Calculated properties

Task: estimate the r2SCAN result for Pt$_{3}$Au$_{2}$ (R$\bar{3}$m) (+3% [11$\bar{2}$0]/[0001] shear strain).
Answer: electronic density of states near the Fermi level (within about 0.2 eV) 0.927 states/eV per atom, ΔE vs. the undeformed cell 1.134 meV/atom and shear stress 0.780 GPa

Q: What does r2SCAN+rVV10 give for ZrNiSb (P6$_{3}$mc) (lattice fixed to that of TiNiSb)?
A: The electronic density of states near the Fermi level (within about 0.2 eV) is 0.444 states/eV per atom.